Calculated properties

## RaFeTeO6 (space group P312)
r²SCAN+U results
electrons per atom (filled shells, Fe 3d): 5.6
band centre from the valence band top (filled shells, Fe 3d): -5.81 eV
electrons per atom (filled shells, Te 5s): 0.7
band centre from the valence band top (filled shells, Te 5s): -9.62 eV
electrons per atom (filled shells, Te 5p): 1.2
band centre from the valence band top (filled shells, Te 5p): -5.47 eV

## Zn₂Pd₂Ba (space group I4/mmm, No. 139)
r2SCAN results
electrons per atom (filled shells, Ba 5p): 6.0
band centre from the Fermi level (filled shells, Ba 5p): -13.52 eV
electrons per atom (filled shells, Pd 4d): 9.6
band centre from the Fermi level (filled shells, Pd 4d): -2.90 eV
electrons per atom (filled shells, Zn 3d): 10
band centre from the Fermi level (filled shells, Zn 3d): -7.33 eV

## Ni₃LaAs₂ (space group C2/m, No. 12)
r2SCAN results
electrons per atom (filled shells, As 4s): 1.5
band centre from the Fermi level (filled shells, As 4s): -12.05 eV
electrons per atom (filled shells, As 4p): 3.7
band centre from the Fermi level (filled shells, As 4p): -4.37 eV

## Pd4SnGe (space group Pnma)
r2SCAN results
electrons per atom (filled shells, Ge 4s): 1.4
band centre from the Fermi level (filled shells, Ge 4s): -9.49 eV
electrons per atom (filled shells, Ge 4p): 2.7
band centre from the Fermi level (filled shells, Ge 4p): -4.34 eV

## C11H9F2NO2 (space group P-1)
r²SCAN+rVV10 results
electrons per atom (filled shells, C 2p): 2.6
band centre from the valence band top (filled shells, C 2p): -5.36 eV
electrons per atom (filled shells, H 1s): 0.7
band centre from the valence band top (filled shells, H 1s): -6.32 eV
electrons per atom (filled shells, O 2p): 4.4
band centre from the valence band top (filled shells, O 2p): -4.64 eV

## Ag2ZnSeBr2 (space group Cmc21)
r²SCAN+rVV10 results
electrons per atom (filled shells, Ag 4d): 9.9
band centre from the valence band top (filled shells, Ag 4d): -2.82 eV
electrons per atom (filled shells, Zn 3d): 10
band centre from the valence band top (filled shells, Zn 3d): -6.50 eV
electrons per atom (filled shells, Se 4p): 5.1
band centre from the valence band top (filled shells, Se 4p): -2.16 eV

## AcSi7P10 (space group P1)
r2SCAN results
electrons per atom (filled shells, Ac 6d): 1.8
band centre from the Fermi level (filled shells, Ac 6d): -4.30 eV
electrons per atom (filled shells, Ac 5f): 0.4
band centre from the Fermi level (filled shells, Ac 5f): -3.74 eV
electrons per atom (filled shells, Si 3p): 2.5
electrons per atom (filled shells, P 3p): 3.7

## AlCuNd (space group P6̄2m, No. 189)
r2SCAN results
electrons per atom (filled shells, Nd 5d): 2.4
band centre from the Fermi level (filled shells, Nd 5d): -2.10 eV
electrons per atom (filled shells, Cu 3d): 9.7
band centre from the Fermi level (filled shells, Cu 3d): -3.40 eV
electrons per atom (filled shells, Al 3p): 2.4
band centre from the Fermi level (filled shells, Al 3p): -2.31 eV